crystal; space group; method; remark; total magnetic moment per atom [μB per atom]
SrCuIO6; R3; r2SCAN+rVV10; the magnetic order is undecided; 0.00
NaBrF2; I-4m2, No. 119; DFT (PBE); -; 0.00
BaMg2F6; Fm-3m, No. 225; HSE06 hybrid DFT; -; 0.00
BrCl3; C2/m, No. 12; r2SCAN+rVV10; -; 0.00
KBiO3; R-3, No. 148; DFT (PBE); -; 0.00
KNa2VO4; Pmn21; r2SCAN meta-GGA; -; 0.00
YIn3Cl6; R3; DFT (PBE); -; 0.00
Na2Sn2Te3; I213, No. 199; r2SCAN+rVV10; -; 0.00
VNi2Sb3; Cmcm, No. 63; r2SCAN+rVV10; -; 0.00
MnTcO3; P-1, No. 2; r2SCAN+U+rVV10; -; 0.00
GeIrO4; P-421m, No. 113; r2SCANh; -; 0.00
BaSrGaTaO6; F-43m; r2SCAN meta-GGA; -; 0.00
CoGeF6; R-3, No. 148; r2SCAN meta-GGA; -; 0.00
BeCo2OF4; I41/amd; r2SCAN+U; -; 0.00
YHfO2N; P212121, No. 19; r2SCAN meta-GGA; -; 0.00
LuMn5Bi6; P-3m1, No. 164; r2SCAN meta-GGA; -; 1.66